Simulation summary

Sn5GeSi6N16 [P1] by GW (G0W0@PBEsol) → computed Eg 2.98 eV
Al2Ge2O7 [Fd-3m] by DFT-PBEsol → me* 0.27 m0
Ta2VO6 [P-31m], neutral vanadium self-interstitial, 27-site supercell by r²SCAN+SOC → total magnetic moment per cell 9.998 Bohr magnetons, largest on-site spin moment 2.434 Bohr magnetons, max. abs. orbital moment on a single atom 0.043 Bohr magnetons
AgMnSe2 [R3m] by DFT-r2SCAN (remark: not the ground state; without LO-TO splitting) → highest-frequency Γ mode without LO–TO splitting 234 cm^-1
Al5Ge [Cmmm] by DFT (LDA) → electronic density of states near the Fermi level (within about 0.4 eV) 0.406 states/eV per atom
MgAg6Bi [P-6m2], neutral silver vacancy (site 1 of 2), 24-site supercell by DFT-r2SCAN → average outward displacement of the defect's nearest neighbors -0.022 angstrom, maximum host-atom displacement 0.312 angstrom
BaAgAlGaSn [C2] by DFT-r2SCAN → average volume per atom 25.1 A^3/atom
NiBi2O6 [P42/mnm] by PBEsol+SOC → electronic density of states near the Fermi level (within about 0.4 eV) 0.365 states/eV per atom, max. abs. orbital moment on a single atom 0.061 Bohr magnetons
CaMgAg5 [I-4m2] by r²SCAN+D3(BJ)-ATM+SOC → average volume per atom 19.4 A^3/atom
MoRu3Ni2 [Amm2], (0 1 0) facet, 5.3 Å slab by DFT-PBEsol → average nearest-neighbor distance 2.451 angstrom, film thickness (nucleus to nucleus) 3.887 angstrom, minimum distance between any two atoms 2.410 angstrom
Ti3InS6 [P-3m1], neutral sulfur self-interstitial, 30-site supercell by r²SCAN+rVV10 (remark: doubtful: the cells may differ in a second way, such as a distortion that only some of them made, so their differences needn't come from the stated change) → electronic density of states near the Fermi level (within about 0.4 eV) 0.349 states/eV per atom
L12 CrPt3 [Pm-3m], (311) surface, 4.7 Å film by DFT-PBEsol → average nearest-neighbor distance 2.475 angstrom, film thickness (nucleus to nucleus) 3.145 angstrom, minimum distance between any two atoms 2.359 angstrom
HfNbTa6C4 [Cm] by DFT-PBEsol → average volume per atom 13.9 A^3/atom
Rb2MgClBr3 [Immm], (100) surface, 12.5 Å film by DFT-HSE06 → electron affinity χ 1.78 eV
BaYPt2P2 [P-3m1] by MACE-MPA-0 (machine-learned potential) → bulk modulus K 93 GPa
Ca2MgPAs [Cmc21], neutral P vacancy, 30-atom cell by DFT-HSE06 → computed largest gap near EF 1.419 eV, computed E_gap (HOMO-LUMO) 0.000 eV
Y2Pt3PdGa2 [P3m1], neutral yttrium vacancy (next to 6 Ga, 1 Pd and 7 Pt), 32-site supercell by r²SCAN+SOC → electronic density of states near the Fermi level (within about 0.4 eV) 0.449 states/eV per atom
HgMg2ZnTe4 [Pmm2] by DFT-PBEsol → mean separation ⟨d⟩ between magnesium and its 4 closest neighbors 2.777 angstrom
MgCoB [P4/nmm], neutral cobalt vacancy, 24-atom supercell, elemental reference states by SevenNet-0 (machine-learned potential) (remark: doubtful: it relaxed to a cell whose proportions differ from the given one's by over 8%) → ΔEf 1.82 eV
Pb4S3Se [P21/m], (100) surface, 7.9 Å film by DFT-PBEsol → computed Eg 1.15 eV
Ca2Pt3AlSi4 [C222], palladium atom occupying a platinum lattice site (4-fold site), 1/9 substitution by DFT-HSE06 (remark: doubtful: it includes the strain energy of another functional's geometry) → substitution energy E_sub 0.35 eV
L10 FeNi [P4/mmm], (110) surface, 8.7 Å film by WC → surface formation energy 3.04 J/m2
HfPtCd [P2_1/m] by mBEEF → electronic density of states near the Fermi level (within about 0.4 eV) 0.459 states/eV per atom
Pt7Ni2, slab model of the (11-20) surface, slab thickness ca. 7 Å, Miller indices {211} in the underlying cubic lattice, Pd substitution at the outermost Pt positions by DFT-r2SCAN → electronic density of states near the Fermi level (within about 0.2 eV) 1.000 states/eV per atom, near-EF spin polarization -32.65 %, largest on-site spin moment 1.289 Bohr magnetons
Cs2Sr2AsSb [P4mm], neutral strontium self-interstitial, 24-atom supercell, elemental reference states by DFT-r2SCAN → ΔEf 1.72 eV
Ag2Bi2O2SSe [P4mm], tellurium atom occupying a selenium lattice site, 1/4 substitution by DFT (LDA) (remark: doubtful: it includes the strain energy of another functional's geometry) → substitution energy E_sub 0.43 eV
Ru2CoAl2 [I4/mmm] by DFT-PBEsol (remark: without LO-TO splitting) → highest-frequency Γ mode without LO–TO splitting 397 cm^-1
Sr3ScRhO6 [R-3c], palladium atom occupying a rhodium lattice site, 1/4 substitution by DFT-HSE06 (remark: doubtful) → computed largest gap near EF 1.530 eV
FeRhCoGa [F-43m] by DFT-PBEsol → magnetic moment per atom 1.20 μ_B/atom
ZrV3Mo2Ge4 [Amm2] by DFT-r2SCAN → density 7.884 g/cc, average nearest-neighbor distance 2.525 angstrom, a-axis lattice constant 3.461 angstrom, b-axis lattice constant 9.278 angstrom, lattice parameter c 9.529 angstrom, mean separation ⟨d⟩ between vanadium and its 6 closest neighbors 2.588 angstrom
MnPtGe [P-6m2], (11-20) facet, 8.5 Å slab by DFT-HSE06 → magnetic moment per atom 1.43 μ_B/atom
K2ZnTe2 [C2/c], neutral interstitial copper atom, 30-atom supercell, elemental reference states by PET-OMat-S+D3(BJ) (machine-learned potential) → ΔEf 1.76 eV